Simulation summary

## zinc-blende GaP (space group F-43m), vacancy of P, charge -2, spin 1/2, about C2 symmetry, nucleus: P with 4 Ga at 2.36 to 2.39 Å, 6.39 Å from the atom with the most spin, mean of 2 alike
DD-PBE0 on HSE06 geometries results
remark: this charge is never the stable one; the isotropic part lacks core polarization
A_iso(³¹P): 69.2 MHz
³¹P dipolar HFC A_dip (A∥ = A_iso + 2A_dip): 2.93 MHz